{"compound": "Hf2Ni2Sb (hafnium nickel antimonide)", "space_group": "P4/mbm, tetragonal", "method": "DFT-r2SCAN", "imaginary dielectric function ε2 (interband only) at 3 eV": 17, "imaginary dielectric function ε2 (interband only) at 5 eV": 9.3}
{"compound": "Au2InGe (gold indium germanide)", "space_group": "R-3m, rhombohedral", "method": "DFT-r2SCAN", "imaginary dielectric function ε2 (interband only) at 3 eV": 6.1, "imaginary dielectric function ε2 (interband only) at 5 eV": 3.9}
{"compound": "CeZn intermetallic", "space_group": "Pm-3m, cubic", "method": "DFT-r2SCAN", "imaginary dielectric function ε2 (interband only) at 3 eV": 10, "imaginary dielectric function ε2 (interband only) at 5 eV": 6.7}
{"compound": "CuGa2Se4", "space_group": "P-42m", "method": "DFT-r2SCAN", "imaginary dielectric function ε2 (interband only) at 3 eV": 2.2, "imaginary dielectric function ε2 (interband only) at 5 eV": 9.0}
{"compound": "ScRh4Ge6 (scandium rhodium germanide)", "space_group": "I-42m, tetragonal", "method": "DFT-r2SCAN", "imaginary dielectric function ε2 (interband only) at 3 eV": 18, "imaginary dielectric function ε2 (interband only) at 5 eV": 12}
{"compound": "cadmium oxide (CdO)", "space_group": "Pm-3m, cubic", "method": "DFT-r2SCAN", "imaginary dielectric function ε2 (interband only) at 3 eV": 3.8, "imaginary dielectric function ε2 (interband only) at 5 eV": 3.9}
{"compound": "WRh6Pt2 intermetallic", "space_group": "C2/m, monoclinic", "method": "DFT-r2SCAN", "imaginary dielectric function ε2 (interband only) at 0.5 eV": 222, "imaginary dielectric function ε2 (interband only) at 0.75 eV": 134, "imaginary dielectric function ε2 (interband only) at 1 eV": 92, "imaginary dielectric function ε2 (interband only) at 1.25 eV": 65, "imaginary dielectric function ε2 (interband only) at 1.5 eV": 53, "imaginary dielectric function ε2 (interband only) at 2 eV": 38}
{"compound": "AgZn14Al intermetallic", "space_group": "Amm2, orthorhombic", "method": "DFT-r2SCAN", "imaginary dielectric function ε2 (interband only) at 3 eV": 9.4, "imaginary dielectric function ε2 (interband only) at 5 eV": 1.8}